Calculated properties

With rVV10, we obtain for tsumoite (bismuth monotelluride) a ρ_calc of 7.695 g/cm^3, a mean nearest-neighbour distance of 3.156 Å, a lattice parameter a of 4.524 Å, a c of 24.58 Å and an average distance from the Bi site to the atoms in its nearest-neighbour shell of 3.201 Å. Experiment gives it a density of 8.16 g/cm³ (tsumoite, hexagonal) and a = 6.47 Å (298 K). Calculations on rhombohedral Al4NAs2Sb (space group R3m, No. 160) with PBE yield a ρ_calc of 3.790 g/cm^3, a mean nearest-neighbour distance of 2.297 Å, a lattice parameter a of 3.909 Å, a c of 39.09 Å and an average of the 4 shortest interatomic distances from the N site of 2.195 Å. With PBE, we obtain for Ga3AlSb4 (space group P-4m2) a ρ_calc of 4.995 g/cm^3, a mean nearest-neighbour distance of 2.692 Å, a lattice parameter a of 4.404 Å, a c of 12.40 Å and an average of the 4 shortest interatomic distances from the Sb site of 2.692 Å. Calculations on orthorhombic HfZr2NbSe8 (space group Pmm2, No. 25) with PBEsol yield a ρ_calc of 6.654 g/cm^3, a mean nearest-neighbour distance of 2.649 Å, a lattice parameter a of 4.545 Å, a length of lattice vector b of 4.546 Å, a c of 13.11 Å and an average distance from the Se site to the atoms in its nearest-neighbour shell of 2.909 Å.